Computed values

## amorphous indium gallium zinc oxide with an atomic ratio of In:Ga:Zn = 1:2:1, O atom (bonded to 1 In, 2 Ga and 1 Zn; 3.17 Å from the defect) at an O vacancy holding one H (charge +1; as H on metal; the missing O was bonded to 3 Ga; nearest metals Ga at 1.9 Å, Ga at 2.3 Å, Ga at 2.3 Å, Zn at 2.5 Å and Ga at 3.4 Å)
DFT (r2SCAN) results
remark: not checked against measurements; a learned potential made the glass; without the cell's charged background, about 0.2 eV higher per unit of positive charge; with the core hole its sign may differ
initial-state O 1s binding-energy shift (relative to its element's mean in the defect-free film): 0.09 eV
initial-state O 1s binding-energy shift (relative to the same atom without the defect): -0.03 eV